Ge$_{3}$Ni$_{4}$Si (space group Pm), biaxial ε$_{∥}$ = +3%, (100) plane by DFT (PBEsol) (remark: doubtful) -> strain energy 14.68 meV/atom
MoAg (space group Cmmm), +0.8% biaxial strain in the (001) plane by MACE-MPA-0 (machine-learned potential) -> strain energy 2.381 meV/atom, direction-averaged in-plane stress σ$_{ip}$ (positive for tension) 2.838 GPa
Al$_{2}$GaIn$_{2}$P$_{5}$ (space group Cm), biaxial ε$_{∥}$ = -3%, (010) plane by GFN1-xTB (tight binding) -> strain energy 17.25 meV/atom, direction-averaged in-plane stress σ$_{ip}$ (positive for tension) -3.973 GPa
BaCaAu2Si2 (space group Pmm2), -4.5% uniaxial strain along [001] by DFT (PBEsol) (remark: doubtful) -> strain energy 14.48 meV/atom
ZnTiBi2 (space group P3m1), +1.2% biaxial strain in the (0001) plane by DFT (PBE) -> strain energy 1.417 meV/atom, direction-averaged in-plane stress σ$_{ip}$ (positive for tension) 0.653 GPa
Fe$_{3}$Li$_{3}$Se$_{4}$ (space group Cm), biaxial ε$_{∥}$ = -3%, (001) plane by SevenNet-l3i5 (machine-learned potential) (remark: doubtful: it relaxed to a cell whose proportions differ from the given one's by over 8%) -> strain energy 7.315 meV/atom, direction-averaged in-plane stress σ$_{ip}$ (positive for tension) -1.957 GPa
AuBiNb$_{2}$O$_{6}$ (space group Pmm2), -4.5% biaxial strain in (100), no Poisson relaxation by DFT (PBEsol) -> strain energy 38.28 meV/atom, direction-averaged in-plane stress σ$_{ip}$ (positive for tension) -11.49 GPa
BiCoZr (space group F-43m), under uniaxial strain of -1.5% in the [001] direction by MACE-MPA-0 (machine-learned potential) -> strain energy 3.175 meV/atom, uniaxial stress (+ tensile, − compressive) -3.442 GPa